{"formula": "alpha-cristobalite SiO₂ (101) surface carrying 4.9 × 10¹⁴ single silanols/cm²", "case": "band of the Si-O stretch of O bonded to Si and Zr (one mode per cell) at the reacting site before the step Zr-O-H* + Hf(NMe2)4 → Zr-O-Hf(NMe2)3* + HNMe2 (earlier: ZrCl4 binds at O-H and loses Cl as HCl, then H2O replaces the grafted group's Cl with OH, releasing HCl (three times)), in-plane cell area of 1.6 nm²", "xc": "r2SCAN+rVV10", "remark": "such values missed their lab check in r2SCAN+rVV10", "ν̃_harm [1/cm]": 1036, "harmonic wavenumber with deuterium substituted for hydrogen [1/cm]": 1028}